α-cristobalite SiO₂(101) with 4.9 Q³ silanols/nm², intact adsorbed Nb(OEt)5, coverage 0.61 per nm² | r²SCAN on r²SCAN+rVV10 geometries | adsorption-induced vacuum level shift ΔE_vac (relative to the surface without adsorbate): -0.29 eV